DFT results

the reaction CH3CH* → CH3* + CH* on Ru(10-11) by harmonic transition-state theory on r2SCAN+rVV10//rev-vdW-DF2 (remark: the same calculation in rev-vdW-DF2 missed its lab check on barriers) => log10 of the forward rate constant in s⁻¹ (200 °C) 2.6, log10 of the forward rate constant in s⁻¹ (300 °C) 4.4, log10 of the forward rate constant in s⁻¹ (400 °C) 5.7, log10 of the backward rate constant in s⁻¹ (300 °C, per site at unit coverages) -5.6
*CH$_3$O → *CH$_3$ + *O over Mo(111) by harmonic transition-state theory on r2SCAN+rVV10//rev-vdW-DF2 (remark: the same calculation in rev-vdW-DF2 missed its lab check on barriers) => log10 of the forward rate constant in s⁻¹ (200 °C) -0.7, log10 of the forward rate constant in s⁻¹ (300 °C) 1.6, log10 of the forward rate constant in s⁻¹ (400 °C) 3.3, log10 of the backward rate constant in s⁻¹ (300 °C, per site at unit coverages) -8.8